Calculated properties

Within OFR2, Ta3NbCo4Ge4 (P-43m, No. 215) is found to have a mean electron effective mass of 1.58 electron masses. Within r²SCAN+D3(BJ)-ATM, NaRbBi2Te4 (C2) is found to have a mean electronic relative permittivity of 8.215 and a long-wavelength refractive index (mean over directions) of 2.866.